Calculated properties

Crystal; Space group; System; Theory; ⟨dNN⟩ [Å]; Extent of the slab's atomic coordinates along the surface normal [Å]; Shortest interatomic distance d_min [Å]
trigonal O2SrZn(10-10) surface; P3121, No. 152; 6.5 Å thick; HSE; 2.006; 5.460; 1.822